Computed values

Ba2Ge4Rh5 (Fmmm), neutral V(Ba) defect, 33 atoms per supercell / r2SCAN+SOC / density of states within about 0.4 eV of the Fermi energy 0.375 states/eV per atom
MnRh2Al (Fm-3m) / PBEsol / density of states within about 0.4 eV of the Fermi energy 0.575 states/eV per atom / electron spin polarization in an energy window around E_F 80.02 % / largest atomic spin magnetic moment 3.381 μB